DFT results

SiO2(101) (α-cristobalite, 4.9 single silanols/nm²), reaction Y-O-H* + SiMe3(NMe2) → Y-O-SiMe3* + HNMe2 (next cycle's ligand exchange; following O-H* + YCp3 → O-Y(C5H5)2* + CpH and then O-Y(C5H5)2* + H2O → O-Y(C5H5)(OH)* + CpH and then O-Y(C5H5)(OH)* + H2O → O-Y(OH)2* + CpH; the grafted Y is bonded to three O and one OH of the surface), in-plane supercell area of 1.63 nm² / transition-state theory on r2SCAN+rVV10 (remark: this method missed its lab check on barriers; a barrierless path may exist; a surface group had already gained or lost an atom, unlike in the equation; the reference surface relaxed to a lower form; the starting fragment isn't quite the equation's) / common logarithm of the rate coefficient in s⁻¹ for reaction from the adsorbed state at T = 100 °C -5.8 / common logarithm of the rate coefficient in s⁻¹ for reaction from the adsorbed state at T = 200 °C -2.1 / common logarithm of the rate coefficient in s⁻¹ for reaction from the adsorbed state at T = 300 °C 0.3 / common logarithm of the rate coefficient in s⁻¹ for reaction from the adsorbed state at T = 400 °C 1.9